Calculated properties

Compound, Space group, System, Method, Calculated band-gap energy [eV]
CaCoF₅, #12, (001) plane strained biaxially by -3%, HSE06, 4.44
In₃Ga₂BP₆, #156, in the In₃Ga₂BAs₆ lattice, r²SCAN0, 1.20